| Formula | Space group | Method | Remark | Top optical phonon [cm⁻¹] |
|---|---|---|---|---|
| ilmenite-type MgSnO3 | R-3, No. 148 | PET-OMAD-S (machine-learned potential) | without LO-TO splitting | 610 |